Computed values

The initial uptake of MoCl5 with no inhibitor on bare Mo(110) versus GaN(0001), with OH on three in four of the top Ga atoms and H2O on the rest (precursor at 10 Pa) was studied in transition-state theory on rev-vdW-DF2//r²SCAN+rVV10 (no better than guessing on published processes) (remark: this method missed its lab check on sticking probabilities; first steps on ideal surfaces, not a film's selectivity; the limits are for a further step that takes 1 s or no time; the slab has a lower form; this approach missed its lab check on selectivity; uptake on GaN is rough; uptake on Mo(110) may be too high), where its lower limit of the common logarithm of the Mo(110)-to-GaN uptake-rate ratio at 250 °C equals 0.0 and its upper bound of log_10(r_Mo(110)/r_GaN), r = uptake rate, at 250 °C equals 2.1.